elementary step Mo(CH3)F4* + H* → MoF4* + CH4* on Mo(110) | harmonic transition-state theory on rev-vdW-DF2 (remark: this method missed its lab check on barriers; only an estimate, as no saddle converged) | log10 of the forward rate constant in s⁻¹ (200 °C, per site at unit coverages) 0.6 | log10 of the forward rate constant in s⁻¹ (300 °C, per site at unit coverages) 2.8 | log10 of the forward rate constant in s⁻¹ (400 °C, per site at unit coverages) 4.4 | log10 of the backward rate constant in s⁻¹ (300 °C, per site at unit coverages) -0.4
dissociation step *CH3C(C)CCH → *CH3CC + *CHC on the (0001) facet of Ru | harmonic transition-state theory on r²SCAN+rVV10//rev-vdW-DF2 (remark: the same calculation in rev-vdW-DF2 missed its lab check on barriers) | log10 of the forward rate constant in s⁻¹ (200 °C) 0.6 | log10 of the forward rate constant in s⁻¹ (300 °C) 2.9 | log10 of the forward rate constant in s⁻¹ (400 °C) 4.5 | log10 of the backward rate constant in s⁻¹ (300 °C, per site at unit coverages) 1.2